With HISS, we obtain for TaMo₃Se₄Te₄ in Cm a DOS near EF (about ±0.4 eV) of 0.238 states/eV per atom.

Calculations on a neutral Mg_Ga center in MgZnGa₂Al₂O₈ in Imm2 (28-atom cell) with WC yield a M_tot per cell of 0.999 μ_B and a maximum local spin moment of 0.132 μ_B.

Calculations on LaPdMnGe₂ in I-4m2 with PBEsol yield an elastic modulus C13 of 83.81 GPa, an elastic modulus C33 of 158.1 GPa, an elastic modulus C44 of 59.46 GPa, a maximum local spin moment of 3.361 μ_B, a νH of 0.293 and a vL (polycrystal) of 4.712 km s⁻¹.

Calculations on the (11-20) surface of Zr2GaN in R3m (9.7 Å film) with LDA (remark: doubtful: it includes the strain energy of another functional's geometry) yield a surface energy per unit area of 2.02 J/m^2.

Calculations on a Sc_Nb center (4-fold site) in Nb₅Si₃ in Fmmm (1 in 20) with PBEsol yield an a of 9.274 Å, a lattice constant b of 9.276 Å, a lattice constant c of 11.82 Å, a ⟨d⟩ from the doped site to its 4 NNs of 2.573 Å and a ΔV/V (per-atom volumes) of 0.411 %.

With optB88-vdW, we obtain for the (10-10) MnIr₃Al₂ surface in P-3m1 (11.0 Å film) a DOS near EF (about ±0.2 eV) of 0.559 states/eV per atom, a spin polarization P close to the Fermi level of 18.21 % and a maximum local spin moment of 3.349 μ_B.

Calculations on a neutral La vacancy (7-fold site) in La3Zn2Sn2 in Immm (35-atom cell) with N12 yield a DOS near EF (about ±0.4 eV) of 0.959 states/eV per atom.

Calculations on a Sb_Ti center (15-fold site) in D88 Ti₅Si₃ (1 in 20) with HISS yield a DOS near EF (about ±0.4 eV) of 0.415 states/eV per atom.

Calculations on the (0 1 0) Ru₃Co₂Ni₂ surface in Cm (3.9 Å film) with HSE06 yield a calculated band gap of 0.00 eV.

Calculations on the (11-20) surface of Hf4AuC2P in P-6m2 (5.0 Å film) with PET-OMAD-S (machine-learned potential) yield a surface energy per unit area of 2.36 J/m^2.

Calculations on Li₂IrBr₆ in P-31m with r²SCAN+D3(BJ) yield a volume of 24.6 A^3/atom.

Calculations on Pd12In3Sn in P4/mmm with r2SCAN yield a DOS near EF (about ±0.4 eV) of 0.669 states/eV per atom.

Calculations on a neutral V_Se center (site 4 of 4) in TaPt₃S₄Se₄ in P3m1 (36-atom cell) with LDA yield a DOS near EF (about ±0.4 eV) of 0.307 states/eV per atom.

With HSE06, we obtain for the (1 1 0) Sc₂CuSe surface in Cmcm (10.8 Å film) (remark: doubtful: it includes the strain energy of another functional's geometry) a surface energy per unit area of 1.31 J/m^2.

With r2SCAN, we obtain for a neutral Zn_Sc center (site 3 of 3) in Sc₆ZnGeN₈ in P-42m (32-atom cell) (remark: doubtful: the k-mesh, or the interpolation on it, may be too coarse) a calculated width of the largest electronic gap close to EF of 1.701 eV.

Calculations on the (001) surface of ZrIr2 in I41/amd (18.5 Å film) with r2SCAN yield a DOS near EF (about ±0.2 eV) of 0.700 states/eV per atom.

Calculations on the (0001) La₂Pd₆B surface in R-3m (15.4 Å film) with r2SCAN yield a work function of 3.81 eV.

Calculations on a B_C center in TiNb₄C₄ in I4/m (1 in 16) with SevenNet-l3i5 (machine-learned potential) yield a substitutional energy of 0.35 eV.

With mTASK, we obtain for the (100) surface of BaFeRhAs2 in I-4m2 (4.0 Å film) (remark: doubtful) a DOS near EF (about ±0.2 eV) of 0.233 states/eV per atom and a spin polarization P close to the Fermi level of 75.11 %.

With HISS, we obtain for the (1 1 0) MnBiO₄ surface in I4₁/amd (10.2 Å film) a net spin moment of 0.33 Bohr magnetons per atom.

Calculations on BaNiO₃ in P6₃mc with DD-r²SCANH yield a calculated width of the largest electronic gap close to EF of 3.550 eV and a calculated HOMO-LUMO energy gap ΔEHL of 3.550 eV.

Calculations on a Pb_In center in CuInSiTe₄ in I-4 (1 in 5) with LDA (remark: doubtful: it includes the strain energy of another functional's geometry) yield a substitutional energy of 0.98 eV.

Calculations on TiCo₂Se₃ in P2₁/m with rVV10 yield a DOS near EF (about ±0.4 eV) of 0.886 states/eV per atom, a spin polarization P close to the Fermi level of -12.80 % and a maximum local spin moment of 1.203 μ_B.

Calculations on Mg₂InN in P6₃/mmc with PBEsol yield a DOS near EF (about ±0.2 eV) of 0.280 states/eV per atom, a Hill-averaged shear modulus GH of 24.20 GPa, a Young's modulus E in the Hill approximation of 64.46 GPa, an elastic modulus C11 of 168.5 GPa, an elastic modulus C12 of 46.94 GPa and an elastic modulus C13 of 16.92 GPa.